First-principles data

1. K2InBiCl6 (space group R3), neutral K interstitial, 30-atom cell: DFT (PBEsol) calculated maximum bandgap in the neighbourhood of the Fermi energy 1.853 eV, calculated HOMO-LUMO gap 0.000 eV
2. monoclinic Y3ScSi6Ge6 (space group Cm, no. 8): DFT (r2SCAN) ρ 4.927 g cm⁻³, mean NN distance 2.527 Å, lattice parameter a 20.74 Å, lattice parameter b 3.895 Å, c lattice constant 7.644 Å, conventional unit-cell parameter β 90.00 deg